Calculated properties

1. wurtzite aluminium nitride, interstitial lithium (Li$_{\mathrm{i}}$) diffusion, path: the lowest for long-range travel along one line, charge +1: PBEsol (remark: not checked against measurements) diffusion energy barrier 1.37 eV, volume of migration, defined as +∂E$_{m}$/∂p 1.7 Å3, slope of migration energy vs. tensile biaxial strain in the (001) plane -95 meV/%, strain derivative of the migration barrier for uniaxial stress along [100] (tensile strain positive) -33 meV/%
2. surface-hydroxylated m-HfO$_{2}$($\bar{1}$11) (2.3 OH_t and 2.3 OH_br per nm²), F atom (bonded to Hf of the surface) of reacted ClF3 (split into ClF2 (on Hf) and F (on Hf)), coverage 0.76 per nm²: r2SCAN+rVV10 (remark: other products may be lower) distance from adsorbate F to the bonded surface Hf atom 2.02 Å, perpendicular height above the outermost heavy atom of the adsorbate-free substrate 0.3 Å
3. bare W(110) surface, reaction [C5H14NSi]* + Hf(NMe2)4 → NMe2* + [C5H14NSi]Hf(NMe2)3* (Hf(NMe2)4 = tetrakis(dimethylamido)hafnium) at a full inhibitor layer of (dimethylamino)trimethylsilane (bound by SiMe3(NMe2) → SiC5H14N* + ½ H2; 2.0 per nm²), 1.48 nm² cell, gas at 10 Pa: transition-state theory on optB88-vdW//r2SCAN+rVV10 (remark: not checked against measurements; the product can fall back, so it assumes a further step that takes 1 s; with estimated vibrations) base-10 logarithm of the per-site net rate in s⁻¹ at 150 °C, assuming no competing reactions -25.9, base-10 logarithm of the per-site net rate in s⁻¹ at 250 °C, assuming no competing reactions -22.3, base-10 logarithm of the per-site net rate in s⁻¹ at 350 °C, assuming no competing reactions -20.0
4. InGaZnO4 (P2/m), Li on Zn's site next to a vacancy of In, with its cations ordered, on the In site with 6 O neighbours at a mean 2.19 Å, net spin 2 μB at charge -2 and 1 μB at charge -3: HSE06 (remark: one charge is never the lowest (negative U); the pair isn't bound at some charges; from an extrapolated curve; such values missed their lab check) Franck–Condon shift d$_{FC}$ in charge state -2, from the geometry of charge state -3 1.02 eV, S (q = -2, from the q = -3 geometry) 32
5. c-elemental silicon, point defect Nb$_{\mathrm{Si}}$, charge -1, 2 unpaired electrons, no free-carrier scattering, 1e20 defects/cm³: PBEsol (partly with r2SCAN force constants) + T-matrix and Boltzmann transport (remark: the same calculation in r2SCAN missed its lab check on dopants that give free carriers; leaves out scattering by the defect's spin or reorientation; from a small supercell, whose images affect the defect strongly) κ$_{lat}$(200 K) 77.6 W/m-K, κ$_{lat}$(400 K) 43.8 W/m-K, κ$_{lat}$(600 K) 31.3 W/m-K
6. gas-phase reaction Al(C2H5)2F → Al(C2H5)(CH2)F + CH3: optB88-vdW//PBE0-D3(BJ) (remark: not checked against measurements) ΔH$_{r}$(T = 298 K) 332.6 kJ/mol
7. Al$_{2}$O$_{3}$ on In$_{3}$GaZn$_{2}$O$_{8}$ (both amorphous), Zn atom (bonded to 4 O at 1.92 to 2.09 Å; 2.3 Å from the defect's centre; 1.9 Å into the amorphous In3GaZn2O8 from the interface) at an O vacancy with added 2 H (charge +3; spin moment 1 μB; 1.9 Å into the amorphous In3GaZn2O8 from the interface) in a stack: HSE06 (remark: one small model of the interface; includes a wider rearrangement of the stack; the passivant doesn't stay bonded at the defect) IAO-derived net atomic charge q(Zn) in the ground state 1.51 e
8. OH-containing amorphous SiO$_{2}$ (OH/Si molar ratio 1/6, cell composition Si$_{36}$O$_{75}$H$_{6}$), one Ne atom, at one cell's bottleneck, in a ring of 7 Si and 7 O atoms, centred 2.15 Å from the nearest atom of the undisturbed glass, closest contact Ne to O 2.52 Å, at the transition state: r2SCAN+rVV10 (remark: the glass is a bond-switching model) highest harmonic frequency of the guest (host atoms fixed) 240 cm-1, ω$_{harm}$ of the guest (2nd highest mode, fixed host) 110 cm-1
9. aqueous [Cu(H3SiO4)(H2O)], linear, singlet, ligand bound by 1 O, protonated at O ×3; ligand, in any protonation state: silicate: B3LYP-D4/C-PCM with no outer waters Cu-O(ligand) coordination bond length 1.835 Å, d(Cu–OH2) 1.921 Å
10. isolated N atom on a suspended pristine bilayer of hexagonal SiO$_{2}$: rev-vdW-DF2 on r2SCAN+rVV10 geometries (remark: r2SCAN+rVV10 missed the one such barrier measured; partly strain, at r2SCAN+rVV10's lattice constant) relative energy ΔE at the permeation TS (vs. free atom) 0.21 eV, energy relative to ½ N2 (at the transition state for passing through) 5.32 eV
11. gaseous SiH2(nBu), name: butyldihydridosilicon: binary-encounter-Bethe (BEB) theory on Hartree-Fock orbitals with an ωB97M-V threshold (remark: not checked against measurements) total cross section for ionization by electron impact at 50 eV 14.2 Å², total cross section for ionization by electron impact at 70 eV 14.8 Å², total cross section for ionization by electron impact at 100 eV 14.2 Å², total cross section for ionization by electron impact at 200 eV 11.0 Å², total cross section for ionization by electron impact at 500 eV 6.31 Å², total cross section for ionization by electron impact at 1000 eV 3.79 Å²
12. gaseous AlMe2(dmp), name: (3-dimethylaminopropyl)dimethylaluminium: ωB97X-D3(BJ) zero-point energy correction 6.584 eV
13. a-In–Ga–Zn–O with cation ratio In:Ga:Zn = 2:1:2, O atom (bonded to 2 Ga and 2 Zn; 2.99 Å from the defect) at interstitial H (charge +1; as a hydroxyl; nearest metals Ga at 2.3 Å, Ga at 2.3 Å, Zn at 2.7 Å, In at 2.8 Å and Zn at 3.0 Å): r²SCAN (remark: not checked against measurements; a learned potential made the glass; without the cell's charged background, about 0.2 eV higher per unit of positive charge; with the core hole its sign may differ) O 1s BE shift (initial state only) vs. mean O BE of the defect-free film -0.07 eV, O 1s BE shift (initial state only, same atom, defective minus pristine) 0.13 eV
14. SiH3SiHSiH3 adsorbed on Si-terminated tetragonal WSi2(112): rev-vdW-DF2 (remark: this method missed its lab check) E$_{form}$ using SiH$_{4}$ gas and H$_{2}$ gas as references -1.13 eV
15. gaseous CuF2, name: copper difluoride: ωB97M-V//ωB97X-D3(BJ) first vertical ionization energy 13.15 eV
16. gaseous MnH(CO)4⁺, quartet, cation of: tetracarbonylhydridomanganese: PBE0-D3(BJ)//ωB97X-D3(BJ) (remark: a ground state's spin is unsure) sextet–quartet electronic energy gap, E(sextet) − E(quartet) 0.46 eV, electronic spin-state splitting E$_{doublet}$ − E$_{quartet}$ 0.14 eV
17. Ga$_{2}$O$_{3}$ (amorphous), O atom (neighbours Ga at 1.85 Å (which has 4 O), Ga at 1.96 Å (4 O), Ga at 2.07 Å (5 O); 2.6 Å from the defect) at an O vacancy (charge +1; the missing O was bonded to 3 Ga; nearest metals Ga at 1.7 Å, Ga at 2.3 Å, Ga at 3.1 Å, Ga at 3.3 Å and Ga at 3.6 Å): r²SCAN (remark: not checked against measurements; a learned potential made the glass; this form is never the stable one in HSE06) contact hyperfine parameter for O-17 -57.4 MHz, oxygen-17 principal hyperfine parameter A of smallest magnitude -48.1 MHz, principal value of A(¹⁷O) with the second-largest magnitude -48.8 MHz, ¹⁷O hyperfine principal value (largest in magnitude) -75.3 MHz
18. theta-aluminum(III) oxide (C2/m, No. 12), F$_{\mathrm{O}}$-V$_{\mathrm{O}}$ complex, in its lowest form at each charge: r²SCAN (remark: not checked against measurements) lowest diagonal component of the elastic dipole tensor in its principal axes, for charge state -1 and a Fermi level at the valence band edge (positive if it swells the crystal) -4.2 eV, middle eigenvalue of the elastic dipole tensor, charge state -1, E$_{F}$ at the valence band maximum (positive for lattice expansion) 2.1 eV, largest principal value of the elastic dipole tensor in charge state -1 with the Fermi level at the VBM (positive for lattice expansion) 13.1 eV
19. solid Pt(acac)2, molecular crystal, space group P-1, 1 formula unit per primitive cell: rev-vdW-DF2 mass per unit volume 2.410 g/cm³, wavenumber of the lowest-lying optical phonon at the Brillouin zone center 57 cm-1
20. monoclinic (P21/c) ZrO2 with Y on 12.5% of the cation sites and compensating vacancies on 3.12% of the O sites, with the dopants clustered on neighbouring sites, stress-free, Zr28Y4O62 cell: r2SCAN+rVV10 (remark: not checked against measurements; the polar phase is strongly distorted) relative energy with respect to the ferroelectric Pca2_1 phase -14.3 meV per formula unit
21. MgO (Fm-3m), Na on Mg's site, charge -1, no free-carrier scattering, 1e20 defects/cm³: HSE06 (partly with r2SCAN force constants) + T-matrix and Boltzmann transport (remark: the same calculation in r2SCAN missed its lab check on dopants that give free carriers) average phonon-defect scattering rate at 2 THz due to the mass difference only 0.00027 ns⁻¹, average phonon-defect scattering rate at 3 THz due to the mass difference only 0.0015 ns⁻¹, average phonon-defect scattering rate at 4 THz due to the mass difference only 0.0051 ns⁻¹, average phonon-defect scattering rate at 6 THz due to the mass difference only 0.037 ns⁻¹, average phonon-defect scattering rate at 8 THz due to the mass difference only 0.36 ns⁻¹, average phonon-defect scattering rate at 12 THz due to the mass difference only 0.38 ns⁻¹
22. dipalladium silicide (P$\bar{6}$2m, No. 189), point defect N$_{\mathrm{i}}$, under 1 bar each of NH3 and H2, if no compound forms: r2SCAN+rVV10 on rescaled r2SCAN geometries (remark: not checked against measurements) log₁₀ solubility of N (N/host atomic ratio) at 100 °C -32.9, log₁₀ solubility of N (N/host atomic ratio) at 400 °C -17.7, log₁₀ solubility of N (N/host atomic ratio) at 800 °C -10.4
23. tungstenite (tungsten(IV) sulfide) (P6$_{3}$/mmc, No. 194), point defect H$_{\mathrm{i}}$: DD-RSH-CAM distance between H and its nearest neighbor S in the 0 charge state 1.41 Å, distance between H and its nearest neighbor S in the -1 charge state 1.47 Å
24. HfCl$_{4}$ adsorbed on bare θ-TaN(0001), ending in Ta, coverage 1.12 per nm², intact: rev-vdW-DF2 (remark: partly dissociated, with a bond stretched by over 18%; the surface is metastable, as it has a lower form; at best metastable, as a reacted form is lower in r2SCAN+rVV10) min. d(Hf–Ta), adsorbate Hf to surface Ta 2.84 Å